Calculations on holes in orthorhombic Ba2MgSbAs (Cmc21, no. 36) with r2SCAN + spin-orbit coupling (remark: The undoped crystal's own electrons and holes change the coefficient by 10 μV/K or more up to 10¹⁸ per cm³ at 900 K, and the second set's often at heavier doping and lower temperature too. Those values hang on the gap, and on giving electrons and holes the same relaxation time. r2SCAN usually makes a gap too narrow. HSE06 gives these bands a gap of 1.24 eV) yield a (S²σ/τ)_max at T = 300 K of 5.0 ×10¹⁰ W/(m K² s), a (S²σ/τ)_max at T = 600 K of 14 ×10¹⁰ W/(m K² s) and a (S²σ/τ)_max at T = 900 K of 21 ×10¹⁰ W/(m K² s). Calculations on holes in Be2GeSiAs4 (I-4) with HSE06 + spin-orbit coupling yield a (S²σ/τ)_max at T = 300 K of 7.7 ×10¹⁰ W/(m K² s), a (S²σ/τ)_max at T = 600 K of 29 ×10¹⁰ W/(m K² s) and a (S²σ/τ)_max at T = 900 K of 58 ×10¹⁰ W/(m K² s). With HSE06 + spin-orbit coupling, we obtain for electrons in Ca2GeSiN4 (I-4) a maximum PF/τ at 300 K with a Seebeck coefficient of at least 100 μV/K in magnitude of 2.4 ×10¹⁰ W/(m K² s). Calculations on holes in trigonal SrCl2·6H2O (P321, no. 150) with r2SCAN + spin-orbit coupling yield a (S²σ/τ)_max at T = 300 K of 12 ×10¹⁰ W/(m K² s), a (S²σ/τ)_max at T = 600 K of 17 ×10¹⁰ W/(m K² s) and a (S²σ/τ)_max at T = 900 K of 17 ×10¹⁰ W/(m K² s). With HSE06 + spin-orbit coupling, we obtain for n-type conduction in monoclinic Ba3B6O11F2 (P21, no. 4) a (S²σ/τ)_max at T = 300 K of 3.2 ×10¹⁰ W/(m K² s), a (S²σ/τ)_max at T = 600 K of 7.7 ×10¹⁰ W/(m K² s) and a (S²σ/τ)_max at T = 900 K of 11 ×10¹⁰ W/(m K² s). With HSE06 + spin-orbit coupling, we obtain for n-type conduction in monoclinic Ag2HgSiSe3S (Cm, no. 8) a (S²σ/τ)_max at T = 300 K of 2.6 ×10¹⁰ W/(m K² s), a (S²σ/τ)_max at T = 600 K of 11 ×10¹⁰ W/(m K² s) and a (S²σ/τ)_max at T = 900 K of 24 ×10¹⁰ W/(m K² s). Calculations on n-type conduction in tetragonal YCuOSe (P4/nmm, no. 129) with HSE06 + spin-orbit coupling yield a (S²σ/τ)_max at T = 300 K of 2.2 ×10¹⁰ W/(m K² s), a (S²σ/τ)_max at T = 600 K of 14 ×10¹⁰ W/(m K² s) and a (S²σ/τ)_max at T = 900 K of 39 ×10¹⁰ W/(m K² s). With HSE06 + spin-orbit coupling, we obtain for n-type conduction in rock-salt RbI a (S²σ/τ)_max at T = 300 K of 2.4 ×10¹⁰ W/(m K² s), a (S²σ/τ)_max at T = 600 K of 6.5 ×10¹⁰ W/(m K² s) and a (S²σ/τ)_max at T = 900 K of 12 ×10¹⁰ W/(m K² s).